Computed values

formula & symmetry & system & theory & remark & substitution energy [eV] \\
\hline
CdPtRh$_{2}$O$_{6}$ (cadmium platinum rhodium oxide) & Cmmm & substitutional nitrogen impurity at the oxygen site (2-fold site), on 1 of 24 sublattice sites & WC & doubtful: it includes the strain energy of another functional's geometry & 2.48 \\
CdHg2S2Se & Cmc21 & P substituting for S, 1 in 12 & MACE-MPA-0 (machine-learned potential) & - & 0.92 \\
YPd$_{3}$S$_{4}$ (yttrium palladium sulfide) & Pm$\bar{3}$n & substitutional bromine impurity at the sulfur site, on 1 of 16 sublattice sites & MACE-MPA-0 (machine-learned potential) & - & 0.50 \\
VW$_{2}$Si$_{6}$ (vanadium tungsten silicide) & I4/mmm & substitutional tantalum impurity at the vanadium site, on 1 of 4 sublattice sites & r²SCAN+rVV10 & - & 0.25 \\
ordered Cd$_{0.25}$Hg$_{0.75}$Se$_{0.25}$Te$_{0.75}$ & Amm2 & substitutional bismuth impurity at the mercury site (next to 1 Se and 3 Te), on 1 of 12 sublattice sites & PBEsol & - & 0.95 \\
HfTa$_{2}$AlC$_{2}$ (hafnium tantalum aluminum carbide) & P6$_{3}$/mmc & substitutional boron impurity at the carbon site, on 1 of 16 sublattice sites & HSE06 & - & 0.56 \\
Ti$_{2}$CSi MAX phase & - & substitutional gallium impurity at the silicon site, on 1 of 8 sublattice sites & LDA & doubtful: it includes the strain energy of another functional's geometry & 0.16 \\
SrLaSi4 & I-4m2 & Ta substituting for Sr, 1 in 9 & r²SCAN-L & doubtful: it includes the strain energy of another functional's geometry & 3.47 \\
Ag3In & C2/m & Pb substituting for In, 1 in 8 & PBEsol & - & 0.73 \\
TiNi$_{3}$Si$_{8}$ (titanium nickel silicide) & C2/m & substitutional aluminum impurity at the silicon site (site 2 of 4), on 1 of 24 sublattice sites & PBEsol & - & -0.53 \\
AlB2-type VB$_{2}$ & - & substitutional cobalt impurity at the vanadium site, on 1 of 8 sublattice sites & PET-OMat-S (machine-learned potential) & - & 2.53 \\
orthorhombic CuGeO$_{3}$ & - & substitutional tellurium impurity at the copper site, on 1 of 8 sublattice sites & r²SCAN+D3(BJ) & not the ground state & 2.34 \\